Computed values

## Fe1 Ir3 (space group I4/mmm, tetragonal)
PBEsol results
average volume per atom: 13.4 Å3/atom